Crystal, Symmetry, experimental value, Theory, K_0 [GPa]
ZnSiO3, R32, "ZnSiO3 (ilmenite): bulk modulus = 216 GPa (K' assumed 4, static compression XRD)", rigid-ion Morse (force field), 219
Sn5Ge4Si3, "P3m1, trigonal", -, PBEsol, 57
Sr-Pd-In compound SrPd2In, "P63/mmc, hexagonal", -, HSEsol, 53
cesium copper selenide CsCuSe, "Cmcm, orthorhombic", -, MACE-MPA-0+D3(BJ) (machine-learned potential), 18
strontium calcium silver phosphide SrCaAgP, "F-43m, cubic", -, PET-OMAD-S (machine-learned potential), 46
ScBi3Se4Cl4, "Cm, monoclinic", -, rVV10, 26
Ni6HfAl, P-6m2, -, PBEsol, 200
MgAg2ZrSe4, I-42m, -, MACE-MPA-0 (machine-learned potential), 37